Computed values

We ran vdW-DF-C09 on PtNb2Te6 (C2/m, monoclinic) and found that its mean density of states in a window of roughly ±0.2 eV centred on E_F is 0.274 states/eV per atom.
We ran OFR2 on Mn2FeAs (F-43m, cubic) (remark: doubtful) and found that its mean density of states in a window of roughly ±0.2 eV centred on E_F is 0.658 states/eV per atom, its Fermi-surface average of v_F is 1.891 10⁵ m/s, its degree of spin polarisation around E_F is 98.78 % and its largest local spin magnetic moment μ_spin is 2.686 μB.
We ran r²SCAN on Ba3Sr2Pt (Immm) and found that its mean density of states in a window of roughly ±0.2 eV centred on E_F is 0.964 states/eV per atom.
When the (110) surface of Ir4Rh (I4/m, tetragonal) (12.8 Å film) is calculated with r2SCAN+SOC, the mean density of states in a window of roughly ±0.2 eV centred on E_F is 1.139 states/eV per atom.
We ran r²SCAN on a slab model of the (001) surface of Sc5Bi4Se (about 15 Å thick (on the ordered crystal's own axes), with Sb for the outermost Bi) and found that its mean density of states in a window of roughly ±0.2 eV centred on E_F is 0.247 states/eV per atom.
We ran LDA on a (0001) film of MnIr2Al4 (about 13 Å thick (on the ordered crystal's own axes), with In for the outermost Al) and found that its mean density of states in a window of roughly ±0.2 eV centred on E_F is 0.493 states/eV per atom, its degree of spin polarisation around E_F is -34.62 % and its largest local spin magnetic moment μ_spin is 2.905 μB.
When the (0001) surface of PtPd3Bi8 (R-3, rhombohedral) (7.8 Å film) is calculated with HISS (remark: doubtful), the mean density of states in a window of roughly ±0.2 eV centred on E_F is 0.361 states/eV per atom.
We ran BEEF-vdW on LaRhNiGa2 (P4/nmm, tetragonal) and found that its mean density of states in a window of roughly ±0.2 eV centred on E_F is 0.591 states/eV per atom.
When Hf6InN (R-3) is calculated with HSE06, the mean density of states in a window of roughly ±0.2 eV centred on E_F is 0.565 states/eV per atom.
When a slab model of the (101) surface of VMo4Si3 (about 11 Å thick (on the ordered crystal's own axes), with W for the outermost Mo) is calculated with PBEsol, the mean density of states in a window of roughly ±0.2 eV centred on E_F is 0.840 states/eV per atom.
We ran r²SCAN on the (001) surface of SrMgAu (Pnma, orthorhombic) (4.5 Å film) and found that its mean density of states in a window of roughly ±0.2 eV centred on E_F is 0.572 states/eV per atom.
When the (001) surface of YCo2In (Pmma, orthorhombic) (21.2 Å film) is calculated with r²SCAN, the mean density of states in a window of roughly ±0.2 eV centred on E_F is 0.630 states/eV per atom, the degree of spin polarisation around E_F is -15.23 % and the largest local spin magnetic moment μ_spin is 1.907 μB.
We ran r²SCAN on the (10-10) surface of Ca2Pd6As3 (P-62m) (6.3 Å film) and found that its mean density of states in a window of roughly ±0.2 eV centred on E_F is 0.679 states/eV per atom.
We ran PBEsol on the (100) surface of Y2IrSi2 (P4/mbm, tetragonal) (6.4 Å film) and found that its mean density of states in a window of roughly ±0.2 eV centred on E_F is 0.815 states/eV per atom.
When Zr2AlN (R-3m, rhombohedral) is calculated with optB88-vdW, the mean density of states in a window of roughly ±0.2 eV centred on E_F is 0.374 states/eV per atom and the Fermi-surface average of v_F is 4.405 10⁵ m/s.
When the (001) surface of Hf4TaN4 (I4/m) (4.5 Å film) is calculated with PBEsol, the mean density of states in a window of roughly ±0.2 eV centred on E_F is 0.496 states/eV per atom.
When Li2CaAg2P2 (R-3m, rhombohedral) is calculated with LDA, the mean density of states in a window of roughly ±0.2 eV centred on E_F is 0.115 states/eV per atom.
When the (010) surface of ScTi2Sb (Cmcm, orthorhombic) (9.8 Å film) is calculated with r²SCAN, the mean density of states in a window of roughly ±0.2 eV centred on E_F is 1.448 states/eV per atom.
When the (100) surface of Ba2Pt2In (C2/c, monoclinic) (10.1 Å film) is calculated with PBEsol, the mean density of states in a window of roughly ±0.2 eV centred on E_F is 0.543 states/eV per atom.
When the (11-20) surface of Pt3Cu (R-3m, rhombohedral) (6.8 Å film) is calculated with PBEsol, the mean density of states in a window of roughly ±0.2 eV centred on E_F is 1.441 states/eV per atom.
When the (110) surface of CrIr (P4/mmm, tetragonal) (5.6 Å film) is calculated with r²SCAN (remark: doubtful: the cells may be in different spin or electronic states, so their differences needn't come from the stated change), the mean density of states in a window of roughly ±0.2 eV centred on E_F is 1.090 states/eV per atom.
We ran BLYP on the (110) surface of MnFeCoPd (P4mm, tetragonal) (7.7 Å film) and found that its mean density of states in a window of roughly ±0.2 eV centred on E_F is 0.920 states/eV per atom, its degree of spin polarisation around E_F is -23.37 % and its largest local spin magnetic moment μ_spin is 3.908 μB.
We ran rev-vdW-DF2 on a slab model of the (100) surface of LaIrAl3 (about 9 Å thick, with Ge for the outermost Al) (remark: doubtful) and found that its mean density of states in a window of roughly ±0.2 eV centred on E_F is 0.653 states/eV per atom.
When a slab model of the (001) surface of Y5GeTe4 (about 9 Å thick, with Sc for the outermost Y) is calculated with PBEsol, the mean density of states in a window of roughly ±0.2 eV centred on E_F is 0.554 states/eV per atom.